Calculations on a neutral O interstitial (O(i)) in tetragonal Ba2Rh in P42/mnm (24-atom cell, Ba-rich) with SevenNet-0 (machine-learned potential) yield a formation energy of -3.90 eV.

With DFT-HSE06, we obtain for a neutral Sb vacancy in YZnSbO in P4/nmm (32-atom cell, from the pure elements) (remark: doubtful: it includes the strain energy of another functional's geometry) a formation energy of 1.45 eV.